formula, space group, system, method, remark, result, lab value
Nb3Te, Pm-3n, -, HSEsol+SOC, -, calculated electronic band gap 0.00 eV, "band gap = 0 eV (A15, a metal, no gap)"
Au3Bi2KRb2, #166, at 3 GPa, GGA-PBEsol, -, wavenumber of the lowest-lying optical phonon at the Brillouin zone centre (negative if imaginary) 34.02 cm⁻¹, -
InGaSe2, P3m1, at 0.5 GPa, rVV10, without LO-TO splitting, maximum zone-center phonon frequency (no LO-TO splitting) 252 cm⁻¹, -
ScZr2N3, P-3m1, -, GGA-PBEsol, -, wavenumber of the lowest-lying optical phonon at the Brillouin zone centre (negative if imaginary) 150.7 cm⁻¹; basal-plane ρ_e-ph at 300 K 12.71 μΩ·cm; phonon resistivity ρ_ph parallel to c at T = 300 K 17.04 μΩ·cm; λ 0.535; 300 K electron mean free path 7.505 nm, -
Bi2Mg6N, #225, -, r²SCAN+SOC, -, enthalpy of formation -0.34 eV/atom, -
N3NbTiW, #8, -, PET-OMAD-S (machine-learned potential), -, mean atomic volume 10.0 Å³ per atom, -
ZnS, P3m1, -, HSE, -, calculated electronic band gap 3.30 eV, ZnS (β (cubic)): band gap = 3.6 eV (direct)
CdI2-type SiS2, P-3m1, at 3 GPa, HSE06+D3(BJ), -, calculated minimum vertical band gap 2.882 eV, -